Crystal	Symmetry	Case	Theory	Remark	Result
reaction Mo(CH2CHCH2)Cp(CO)2* + O* → Mo(CH2CHCH2)(CO)2* + cyclo[CH(O)CHCHCHCH]* on Mo(110)	-	-	harmonic transition-state theory on RPBE//rev-vdW-DF2	the saddle is only one stage's, and another may be higher; DFT didn't follow the whole path	log₁₀(k_1/s⁻¹), forward step, per site with θ = 1 for each adsorbed reactant, T = 200 °C -25.2; log₁₀(k_1/s⁻¹), forward step, per site with θ = 1 for each adsorbed reactant, T = 300 °C -18.5; log₁₀(k_1/s⁻¹), forward step, per site with θ = 1 for each adsorbed reactant, T = 400 °C -13.9; log10 of the backward rate constant in site⁻¹ s⁻¹ at 300 °C and unit coverages -7.7
β-Si3N4(0001) with 6.0 NH2 and 6.0 NH per nm²	-	reaction N-InMe2* + NH3 + NH3 → N-InMe(NH2)* + CH4 + NH3 (co-reactant's ligand exchange; following N-H* + InMe3 → N-InMe2* + CH4; the grafted In is bonded to one N and two NH2 of the surface), 1.50 nm² cell	HSE06-D3(BJ)//r2SCAN+rVV10	r2SCAN+rVV10 missed its lab check on barriers	activation barrier relative to the adsorbed state 1.45 eV; transition-state energy relative to the separated reactants 0.65 eV; energy barrier of the reverse surface reaction, from adsorbed products 1.82 eV
dissociation step *CNC(CH2)NC → *CH2CNC + *CN on the (111) facet of Rh	-	-	rev-vdW-DF2	not checked against measurements	reaction energy with each species adsorbed separately 0.53 eV
alpha-quartz silicon(IV) oxide	P3221, #154	N_O-H_i pair, charge +1, C1 symmetry, local vibrational mode: the only one, mainly a stretch of N-H	r²SCAN	-	harmonic frequency ω 3329 1/cm; harmonic vibrational frequency of the deuterated defect (H → D) 2433 1/cm; harmonic LVM frequency (defect nitrogen as ¹⁵N instead of ¹⁴N) 3322 1/cm
conversion of H2O and SiF(OH)(OSiH3)2 to HF and Si(OH)2(OSiH3)2 in an aqueous medium	-	undissociated molecules at 1 mol/L in pure water, no explicit solvent	DLPNO-CCSD(T)/CBS//B3LYP-D4 plus ωB97M-V/SMD solvation	checked against only a few measurements; the continuum hydrates HF too weakly	free energy of reaction ΔG_r (T = 25 °C) 32.2 kJ mol⁻¹
adsorbed atomic Cu on Al/Cu-terminated CuAl(100) (C2/m phase)	-	ideal cut, lowest-energy termination, cell with β = 125°	RPBE + transition-state theory with r2SCAN vibrations	the same calculation in r2SCAN missed its lab check on pure metals' adatoms; a lower form of the defect may exist; this ideal face wouldn't be stable in equilibrium	log10 of the defect diffusion coefficient along [0-10] in cm²/s at 300 °C -4.5; log10 of the surface mass-transport diffusivity δD (cm³/s) at 100 °C along [0-10], stoichiometric crystal -22.2; log10 of the surface mass-transport diffusivity δD (cm³/s) at 300 °C along [0-10], stoichiometric crystal -18.2; log10 of the surface mass-transport diffusivity δD (cm³/s) at 400 °C along [0-10], stoichiometric crystal -17.0
pristine Ru(0001)	-	reaction Ru(C6H6)(chd) → C12H13Ru* + H* (by C-H scission; Ru(C6H6)(chd) = (benzene)(1,3-cyclohexadiene)ruthenium) at a full inhibitor layer of bis(dimethylamino)dimethylsilane (bound by SiMe2(NMe2)2 → SiC6H17N2* + ½ H2; 1.9 per nm²), 1.57 nm² cell	r2SCAN+rVV10	not checked against measurements; an unconfirmed saddle; the inhibitors move aside, over an unknown barrier	transition-state energy relative to the separated reactants 0.17 eV; activation energy from the adsorbed state 0.95 eV; ΔE_TS = E_TS(with inhibitor) − E_TS(without inhibitor), best site on each surface 3.29 eV
IrH(PF3) dissociation into IrH and PF3 on the Si-terminated (011) surface of IrSi (lattice axes b < a < c)	-	-	rev-vdW-DF2	this method puts whole depositions too far uphill	reaction energy with each species adsorbed separately 1.03 eV